Calculations on the point defect Sb$_{\mathrm{Ge}}$ in Mn$_2$Ni$_3$Ge [R$\bar{3}$m, #166] (substitution level 1/4) with PBEsol+SOC yield a near-Fermi-level density of states (DOS, window half-width ≈ 0.4 eV) of 0.684 states/eV per atom, a net μ$_{spin}$ per cell of 34.03 Bohr magnetons, a maximum atom-resolved spin moment of 3.637 Bohr magnetons and a largest orbital moment magnitude on any atom of 0.022 Bohr magnetons.
Calculations on the (11$\bar{2}$0) facet of Ba$_2$Pt [R$\bar{3}$m, #166] (thickness t = 13.5 Å) with LDA yield a near-Fermi-level density of states (DOS, window half-width ≈ 0.2 eV) of 0.642 states/eV per atom.
Calculations on Sc substituting for Zr in ZrMoSi4C6 [Pmm2] (1 in 4) with HSE06 yield a ΔE$_{sub}$ of -0.10 eV.
Calculations on the (100) facet of CsTiSeS$_2$ [P$\bar{1}$, #2] (thickness t = 21.5 Å) with r²SCAN yield a calculated minimum direct energy gap of 1.144 eV.
With PBEsol, we obtain for MgIrZn$_2$ [I4/mmm, #139] a lowest zone-center optical phonon frequency (negative if imaginary) of 128.0 cm⁻¹.
Calculations on the point defect In$_{\mathrm{Sn}}$ in AuAg$_2$Sn [P4/mmm, #123] (substitution level 1/8) with r²SCAN yield a length of lattice vector a of 4.142 Å, a c-axis length of 4.388 Å, a mean distance between the dopant and its 12 nearest neighbours of 2.972 Å and a volumetric strain based on volume per atom of -0.363 %.
Calculations on BaNi2Si [Pmmn] with PBEsol yield a volume per atom of 19.2 Å^3/atom.
With HSE06, we obtain for the point defect V$_{\mathrm{Bi}}^{0}$ in BiP [P2/m, #10] (Bi-rich case, periodic cell with 32 atoms) (remark: doubtful: it includes the strain energy of another functional's geometry) a formation energy of 1.84 eV.
Calculations on a vanadium-on-Ta substitution (site 1 of 4) in Ta$_{15}$W [Pm$\bar{3}$m, #221] (substitution level 1/30) with HSE06 yield a ΔE$_{sub}$ of 0.42 eV.
With PBEsol, we obtain for Cs$_2$Rb$_2$AgAuP$_2$ [C2, #5] a volume per atom of 31.8 Å^3/atom.
With PET-OMat-S (machine-learned potential), we obtain for Al$_5$P$_3$Sb$_2$ [Imm2, #44] a S-wave velocity of the polycrystalline material of 3.416 km s⁻¹ and a Debye characteristic temperature from elastic data of 391.0 K.
Calculations on RbTlCdSe$_2$ [C2/m, #12] with r²SCAN yield a CBM effective mass of 0.58 m_e.
With r2SCAN+rVV10, we obtain for the point defect Ti$_{\mathrm{V}}$ in Nb$_2$VAu$_2$ [I4/mmm, #139] (substitution level 1/5) a ΔE$_{sub}$ of 0.00 eV.
With HISS+SOC, we obtain for the (101) facet of Nb$_2$Co [I4/mcm, #140] (thickness t = 9.6 Å) an E$_{vac}$ − E$_F$ of 4.01 eV.
With PET-OMat-S (machine-learned potential), we obtain for HgZnSn$_2$Sb$_4$ [I$\bar{4}$, #82] a bulk modulus of 36 GPa.
Calculations on SrPt$_2$InSb [P2$_1$/m, #11] with PET-OMat-S (machine-learned potential) yield a bulk modulus of 82 GPa.